Simulation summary

1. InGaBAlP4 (Pm): GFN1-xTB (tight binding) volume 20.4 Å³/atom
2. Hg2Mg2Se3Te (P-4m2), -1.6% biaxial strain in the (100) plane: PBEsol (remark: without LO-TO splitting) highest zone-center phonon 287 cm-1
3. Pd2Al (I4/mmm): HSE06 density of states within about 0.2 eV of the Fermi level 0.242 states/eV per atom
4. AcSBr (P4/nmm), -2.4% uniaxial strain along [001]: r2SCAN+SOC volume 31.7 Å³/atom